Computed values

According to r²SCAN+rVV10 with HSE06 band edges, a F atom occupying a Se lattice site in Sr5SeS4 (space group C2/m) (in the growth that favours it most) (remark: further charges may be stable) has a formation energy with the Fermi level at midgap of -0.34 eV. According to r²SCAN with HSE06 band edges, N on O's site in BiNbO4 (space group P-1) (site 2i at 0.42 0.45 0.23) has a number of unpaired spins in charge state +3 of 0.00, a number of unpaired spins in charge state +2 of 1, a number of unpaired spins in charge state +1 of 0.00 and a number of unpaired spins in charge state -1 of 0.00. According to r2SCAN meta-GGA, the ZnAlCrS4 (101) surface (space group Imma) (half a layer of Al termination above Zn) has an occupied surface-state energy relative to the VBM of 0.29 eV, an onset of empty surface states below the bulk CB edge of 0.73 eV and a mean tensile surface stress (τ_11 + τ_22)/2 of -1.3 N/m. At the HSE06 hybrid DFT level, an Al substitutional paired with a Si substitutional in Ge-I shows an E_bind (energy cost of separating the pair) for (Al_Ge-Si_Ge)^{-1} formed from Al_Ge^{-1} + Si_Ge^{0} of -0.04 eV.